Calculated properties

According to transition-state theory on HSE06-D3(BJ)//r2SCAN+rVV10, tricarbonyl(2,3-dimethylbutadiene)ruthenium adsorbed on hydroxylated monoclinic HfO<sub>2</sub>(-111) surface with 2.3 terminal and 2.3 bridging OH groups per nm² (A = 1.31 nm², P = 10 Pa) (remark: not checked against measurements) has a log10 of the equilibrium fractional coverage by the intact molecule at 250 °C, ignoring reactions of -5.0.